{"compound": "V2AlC", "space_group": "P6_3/mmc, hexagonal", "system": "Mn+1AXn (MAX) phase, pulled along [2-1-10], remaining stress components fully relaxed", "method": "DFT (r2SCAN)", "remark": "run without spin, though a magnetic state lies lower at the highest stress; past the first instability in r2SCAN", "distance between the Al-Al neighbours that the load stretches most (at 20% tensile strain) [Å]": 3.461, "distance between the Al-Al neighbours that the load stretches most (at 22.5% tensile strain) [Å]": 3.534, "distance between the Al-Al neighbours that the load stretches most (at 25% tensile strain) [Å]": 3.606, "distance between the Al-Al neighbours that the load stretches most (at 27.5% tensile strain) [Å]": 3.678}